K3CoO3 (P63/m) by r2SCAN+U -> conduction-band density-of-states effective mass 22 m_0, N_C (300 K) 2.7e+21 cm⁻³, spacing of the two lowest conduction bands in the spin channel of the CBM 0.00 eV, energy distance to the bottom of the conduction band of opposite spin 0.10 eV, hole effective mass m_h* 19 m_0, valence-band density-of-states effective mass 19 m_0
SmYGeBr2 (P3m1) by r2SCAN+rVV10 -> conduction-band density-of-states effective mass 1.1 m_0, N_C (300 K) 2.7e+19 cm⁻³, E_CB2 − E_CB1 2.41 eV, hole effective mass m_h* 1.1 m_0, valence-band density-of-states effective mass 2.4 m_0, VB effective density of states at 300 K 9.6e+19 cm⁻³
SiO2 (silica) (Cm) by r2SCAN meta-GGA -> conduction-band density-of-states effective mass 0.67 m_0, N_C (300 K) 1.4e+19 cm⁻³, E_CB2 − E_CB1 1.53 eV, valence-band density-of-states effective mass 24 m_0, VB effective density of states at 300 K 3e+21 cm⁻³, energy separation between the two highest valence bands 0.02 eV
K2CaPu3O12 (C2/m) by r2SCAN meta-GGA -> conduction-band density-of-states effective mass 7.7 m_0, N_C (300 K) 5.4e+20 cm⁻³, spacing of the two lowest conduction bands in the spin channel of the CBM 0.00 eV, energy distance to the bottom of the conduction band of opposite spin 0.12 eV, hole effective mass m_h* 43 m_0, valence-band density-of-states effective mass 13 m_0
C7H6BNO2 (P21/c) by r2SCAN+rVV10 -> conduction-band density-of-states effective mass 3.8 m_0, N_C (300 K) 1.9e+20 cm⁻³, E_CB2 − E_CB1 0.00 eV, hole effective mass m_h* 2.5 m_0, valence-band density-of-states effective mass 6.1 m_0, VB effective density of states at 300 K 3.8e+20 cm⁻³
RbSnBrF2 (P21/m) by r2SCAN+rVV10 -> conduction-band density-of-states effective mass 4.2 m_0, N_C (300 K) 2.2e+20 cm⁻³, E_CB2 − E_CB1 0.08 eV, hole effective mass m_h* 1.3 m_0, valence-band density-of-states effective mass 5.3 m_0, VB effective density of states at 300 K 3.1e+20 cm⁻³
Cs2Al2O3F2 (C2/m) by r2SCAN meta-GGA -> conduction-band density-of-states effective mass 0.43 m_0, N_C (300 K) 7e+18 cm⁻³, E_CB2 − E_CB1 1.13 eV, hole effective mass m_h* 6.1 m_0, valence-band density-of-states effective mass 8.0 m_0, VB effective density of states at 300 K 5.7e+20 cm⁻³
K2SrHgCl6 (R3) by r2SCAN+rVV10 -> conduction-band density-of-states effective mass 0.78 m_0, N_C (300 K) 1.7e+19 cm⁻³, E_CB2 − E_CB1 2.69 eV, hole effective mass m_h* 3.2 m_0, valence-band density-of-states effective mass 7.5 m_0, VB effective density of states at 300 K 5.2e+20 cm⁻³